Calculated properties

With r2SCAN+rVV10 shifted to the HSE06 gap, we obtain for C7H4CoO2S (space group C2/c) a refractive index at 589 nm (along c) of 1.90, a refractive index at 589 nm (along b) of 1.95 and a refractive index at 589 nm (perpendicular to the bc plane) of 2.07.